Crystal & Space group & System & Theory & Remark & Net magnetic moment [μB/atom] \\
\hline
Mn$_3$Sn & Fm$\bar{3}$m, cubic & - & DFT (PBEsol) & not the ground state & 1.73 \\
RuCo$_2$NiAl$_4$ & P4/mmm, tetragonal & +2.4% biaxial strain in the (100) plane, other dimensions held & DFT (PBEsol) & - & 0.00 \\
Cd$_5$MnPt$_6$ & Immm, orthorhombic & - & DFT (PBEsol) & - & 0.37 \\
BaGd$_2$Se$_3$ & P$\bar{3}$m1, trigonal & - & DFT (r2SCAN) & not the ground state & 2.37 \\